Computed values

Task: estimate the DFT (r2SCAN) result for PdAu4In2 in Cmmm.
Answer: calculated density 13.80 g/cm3, energy relative to the most stable decomposition products 19 meV atom⁻¹, atomisation energy per atom 3.47 eV atom⁻¹ and density of states at the Fermi level 0.36 per eV per atom

Q: What does an optimally tuned hybrid with spin-orbit coupling give for HfZrO4 in P-4m2?
A: The calculated electronic band gap is 6.53 eV.

Task: estimate the DFT (r2SCAN) result for the (11-24) surface of NiAs-type AlP in P63/mmc.
Answer: surface energy per unit area 0.73 J m⁻²

Task: estimate the hybrid DFT (HSE06) result for monazite-type SrSeO₄.
Answer: calculated electronic band gap 5.97 eV

Task: estimate the strained cells' levels (r2SCAN, without spin-orbit coupling) result for monoclinic Ag₂MgSiSe₃S in Cm.
Answer: CBM deformation potential E_def 4.6 eV

Task: estimate the Boltzmann equation in PBEsol result for orthorhombic Cs₂MnTe₂ in Ibam (temperature: 300).
Answer: phonon ⟨Γ/ω⟩ at 300 K (PBEsol, BTE) 3.67 % and interband tunnelling share of κ_lat at 300 K (Boltzmann equation, PBEsol functional) 12.86 %

Task: estimate the r2SCAN+rVV10 result for rhombohedral InGeSe in R3̄m.
Answer: c-axis κ_lat at 300 K from first-principles Boltzmann transport (r²SCAN) 1.93 W/m-K, phonon mean free path at 50% cumulative lattice thermal conductivity at 300 K (BTE, r2SCAN) 94.8 nm and relative weight of four-phonon processes in the scattering of heat-conducting phonons at 300 K (r2SCAN Boltzmann transport) 12.9 %

Task: estimate the hybrid DFT (HSE06) result for tetragonal Cu₄ZrSe₄ in I4̄2m.
Answer: calculated electronic band gap 2.51 eV

Q: What does DFT (r2SCAN) give for a hexagonal WN(101̄0) slab in P6̄m2?
A: The surface energy per unit area is 1.54 J m⁻².

Q: What does Boltzmann equation in the hybrid HSE06 give for monoclinic HfSbTe in C2/m (temperature: 300) (remark: without scattering by electrons, k-mesh untested; metallic, and in good metals electrons carry most of the heat; the lattice part leaves out scattering by electrons, so may be too high)?
A: The HSE06 lattice thermal conductivity κ_lat at 300 K, averaged over x, y and z is 9.08 W/m-K, the lattice thermal conductivity along the least conductive direction at 300 K (BTE, HSE06) is 7.79 W/m-K and the ratio of maximum to minimum directional lattice thermal conductivity at 300 K from the Boltzmann transport equation with HSE06 is 1.29.

Q: What does DFT (r2SCAN) give for the (211) surface of EuRuB4 in Pbam?
A: The surface energy per unit area is 2.10 J m⁻².

Q: What does hybrid DFT (HSE06) give for Pb2Bi2Se5 in P-3m1 (remark: without spin-orbit coupling)?
A: The calculated electronic band gap is 0.74 eV.

Q: What does DFT (r2SCAN) give for rhombohedral Sc₂VRe₃ in R3̄m?
A: The bulk modulus B0 is 209 GPa.

Q: What does spin-polarised G0W0@r2SCAN+U (with PBEsol+U's spin-orbit coupling added) give for jacobsite (MnFe₂O₄) (start: r²SCAN+U)?
A: The Eg (G0W0+SOC, starting from r2SCAN+U) is 1.81 eV, the spin splitting of the conduction band edge (G0W0 on r2SCAN+U with SOC) is 2.10 eV and the onset of empty d states above the conduction band bottom in r2SCAN+U-based G0W0 with spin-orbit interaction is 0.00 eV.

Task: estimate the DFT (r2SCAN) result for Fe4GeAs3 in Pm.
Answer: largest site-resolved magnetic moment 2.16 μ_B, Js 0.00 T, absolute spin polarisation at the Fermi level 0.00 % and energy advantage of parallel spin alignment over the best alternative arrangement -68 meV per magnetic atom

Task: estimate the r2SCAN+rVV10 result for trigonal SnH₆S₂Cl₆ in P321.
Answer: magnetization M 0.00 μB per atom